O vacancy–N complex near the amorphous Al2O3/bixbyite In2O3(001) interface, depth into In2O3 (bixbyite) from interface 1: 7.3 Å by HISS (remark: one site in one model; the same calculation in HSE06 missed its lab check) → EV-referenced ε(+2/0) of bixbyite In2O3 2.07 eV, EV-referenced ε(0/-1) of bixbyite In2O3 2.54 eV